Computed values

bare W(110) surface, reaction HfCp(OMe)3 → C8H13HfO3* + H* (by C-H scission; HfCp(OMe)3 = (cyclopentadienyl)trimethoxohafnium) at a full inhibitor layer of butanethiol (bound by BuSH → C4H9S* + ½ H2; 6.1 per nm²), supercell area 1.48 nm², p_gas = 10 Pa; transition-state theory on optB88-vdW//r2SCAN+rVV10 (remark: not checked against measurements; from a constrained structure, not a true saddle; the final products' energy is unknown; the inhibitors move aside, over an unknown barrier; with estimated vibrations); log10 of the net rate per site in s⁻¹ at 150 °C, ignoring competing reactions -70.1; log10 of the net rate per site in s⁻¹ at 250 °C, ignoring competing reactions -58.1; log10 of the net rate per site in s⁻¹ at 350 °C, ignoring competing reactions -50.0
bare Ru(0001), bis(acetylacetonato)dicarbonylruthenium adsorbed on a full inhibitor layer of acetylacetone (enol) (bound by Hacac → C5H7O2* + ½ H2; 2.5 per nm²), less one molecule per cell,, 1.57 nm² cell; transition-state theory on optB88-vdW//r2SCAN+rVV10 (remark: not checked against measurements; with estimated vibrations); Arrhenius desorption activation energy of the intact molecule at 250 °C 1.54 eV; log10(k_des/s⁻¹) for molecular desorption at 150 °C 2.0; log10(k_des/s⁻¹) for molecular desorption at 250 °C 5.5; log10(k_des/s⁻¹) for molecular desorption at 350 °C 7.9
OH-terminated amorphous HfO2 (6.7 OH nm⁻²), reaction SiMe2(C2H4CF3)(NMe2) → SiMe2(C2H4CF3)* + NMe2* (SiMe2(C2H4CF3)(NMe2) = (dimethylamino)dimethyl(3,3,3-trifluoropropyl)silane), supercell area 1.19 nm², p_gas = 10 Pa; transition-state theory on r2SCAN+rVV10 (remark: this method missed its lab check on sticking probabilities; one patch of a glass that a learned potential made; other bonds change too; the saddle covers only part of the step; with estimated vibrations); log10(ν / s⁻¹) of the reaction out of the adsorbed state at 250 °C 12.2; common logarithm of the forward reaction rate coefficient (per second, from the adsorbed state) at 250 °C 3.4
bare Cu(111) surface, dicarbonyl(cyclopentadienyl)cobalt adsorbed on a full inhibitor layer of acetic acid (bound by AcOH → C2H3O2* + ½ H2; 6.7 per nm²), less one molecule per cell,, 1.48 nm² of surface per supercell; transition-state theory on r2SCAN+rVV10 (remark: not checked against measurements; with estimated vibrations); Arrhenius desorption activation energy of the intact molecule at 250 °C 0.58 eV; log10(A_des / s⁻¹) for molecular desorption at 250 °C 17.2; log10(k_des/s⁻¹) for molecular desorption at 150 °C 10.2; log10(k_des/s⁻¹) for molecular desorption at 250 °C 11.6; log10(k_des/s⁻¹) for molecular desorption at 350 °C 12.5
TiN(100) (clean surface), tricarbonyl(cycloheptatriene)molybdenum adsorbed on a full inhibitor layer of bis(dimethylamino)dimethylsilane (bound by SiMe2(NMe2)2 → SiC4H12N* + C2H6N*; 1.1 per nm²), less one molecule per cell,, 1.78 nm² of surface per supercell; transition-state theory on optB88-vdW//r2SCAN+rVV10 (remark: not checked against measurements; with estimated vibrations); Arrhenius desorption activation energy of the intact molecule at 250 °C 1.94 eV; log10(k_des/s⁻¹) for molecular desorption at 150 °C -3.0; log10(k_des/s⁻¹) for molecular desorption at 250 °C 1.5; log10(k_des/s⁻¹) for molecular desorption at 350 °C 4.5
OH-terminated amorphous SiO2 (4.1 OH nm⁻²), TiI4 adsorbed on a full inhibitor layer of (dimethylamino)trimethylsilane (bound by SiMe3(NMe2) + H* → SiC3H9* + C2H7N; 2.8 per nm²), less one molecule per cell,, 1.45 nm² of surface per supercell; transition-state theory on ωB97M-V//r2SCAN+rVV10 (remark: not checked against measurements; one patch of a glass that a learned potential made; the slab has a lower form; with estimated vibrations); log10(k_des/s⁻¹) for molecular desorption at 250 °C 12.3
amorphous Si3N4 with 4.3 NH2 and 4.3 NH per nm², carrying the product of CoCp(CO)2 → Co(C5H5)(CO)* + CO, H2 adsorbed, supercell area 1.16 nm², p_gas = 10 Pa; transition-state theory on optB88-vdW//r2SCAN+rVV10 (remark: not checked against measurements; one patch of a glass that a learned potential made; the precursor's own reaction is doubtful; the slab has a lower form); base-10 logarithm of the equilibrium fractional coverage of the intact adsorbate at 250 °C, without reactions -7.9